Computed values

Q: What does HSE06-D3(BJ)//r2SCAN+rVV10 with a ωB97M-V cluster correction give for the etch step (*O)3Si(NH2) + H2O(g) → (*O)2Si(NH2)(OH) + *OH (H2O breaking the Si-O back bond) on (101)-oriented α-cristobalite SiO2 with 4.9 single surface silanol groups per square nanometer (simulation box with 1.63 nm² in-plane area) (remark: not checked against measurements)?
A: The adsorption energy before reaction (negative if bound) is -0.52 eV and the reaction energy (from the separated reactants to the product) is 0.55 eV.

Task: estimate the PBE0-D3(BJ)//ωB97X-D3(BJ) result for the O⁻ + Re(NH2)⁺ ion-pair channel of gas-phase ReO(NH2) under electron impact (remark: not checked against measurements).
Answer: thermochemical threshold energy at 0 K 12.34 eV

Task: estimate the r2SCAN+rVV10 result for one Ar atom in hydrogen-free a-SiOC containing 9 at.% carbon (Si42C10O64 cell) (static geometry at the minimum-energy site of one simulation cell, centre 3.45 Å from the closest atom of the guest-free glass, closest contact Ar···O = 3.45 Å) (remark: the glass is a bond-switching model).
Answer: harmonic wavenumber of the guest with the glass held still (highest mode) 50 cm-1 and harmonic wavenumber of the guest with the glass held still (2nd highest mode) 30 cm-1

Q: What does rev-vdW-DF2 give for the reaction SiCl2CH3* → SiClCH3* + Cl* on Ru/Si-terminated CsCl-type RuSi(110)?
A: The Si-Cl distance in the transition state (breaking bond) is 2.77 Å, the magnitude of the transition state's imaginary frequency (rigid slab) is 81 cm-1, the net Bader charge on the adsorbate in the transition state is -0.13 e and the zero-point correction to the forward barrier is -0.02 eV.

Q: What does HISS give for P_O in sapphire (Al2O3) (spin state with total moment 0 μB for defect charge +5 and 1 μB for defect charge +4) (remark: it has rearranged away from the named sites; an unsure charge correction; such values missed their lab check)?
A: The relaxation energy (charge +5, from the geometry of charge +4) is 1.45 eV, the Huang Rhys factor (charge +5, from the geometry of charge +4) is 21, the effective phonon energy (charge +5, along the +5/+4 configuration coordinate) is 61 meV, the relaxation energy (charge +4, from the geometry of charge +5) is 1.38 eV, the Huang Rhys factor (charge +4, from the geometry of charge +5) is 20 and the effective phonon energy (charge +4, along the +5/+4 configuration coordinate) is 61 meV.

Task: estimate the rev-vdW-DF2 result for WHCl4/W(110) (remark: some starts fell apart, so it may be short-lived).
Answer: shortest bond from adsorbate W to surface W 2.57 Å, shortest bond from adsorbate Cl to surface W 2.43 Å, shortest bond from adsorbate H to surface W 1.87 Å, longest W-Cl bond length within the adsorbate 2.52 Å and W-H bond length within the adsorbate 1.84 Å

Q: What does DFT-PBEsol give for CaGa (Cmcm) (r2SCAN cell and atomic positions, with b > c > a) (remark: the lattice has imaginary phonons at 295 K in one or more functionals)?
A: The ballistic conductance per area (across the (111) plane) is 0.496 ×10¹⁵ S/m².

Q: What does DFT-r2SCAN give for P on Si's site next to interstitial C in 4H-SiC (P63mc) (4H polytype, charge +1, Cs symmetry, local vibrational mode: the 3rd highest of 4, an asymmetric Si-C-Si stretch) (remark: the ground state's spin is unsure; may lie within the host's longitudinal optical band)?
A: The harmonic wavenumber is 1007 cm-1 and the harmonic wavenumber (¹³C in place of ¹²C at the defect's C) is 978 cm-1.